At the BLYP level, a (101) slab of cobalt nickel silicide CoNiSi4 (space group P4/mmm) (9.2 Å film) shows a computed energy band gap of 0.00 eV.
At the PBEsol level, Si2AsP3O14 (space group P1) shows an E_form of -2.17 eV per atom.
According to PET-OMat-S (machine-learned potential), the scandium tantalum boride ScTaB2 (space group Pmn21) has an E_form of -0.65 eV per atom.
According to PBE, the (100) surface of LiBeAs (space group P4/nmm) (5.6 Å film) has an electron affinity χ of 3.75 eV.